Simulation summary

Task: estimate the r²SCAN result for LaTa$_4$O$_{12}$ (space group Im-3m, no. 229).
Answer: imaginary dielectric function ε$_2$ (interband only) at 3 eV 0.05 and imaginary dielectric function ε$_2$ (interband only) at 5 eV 4.5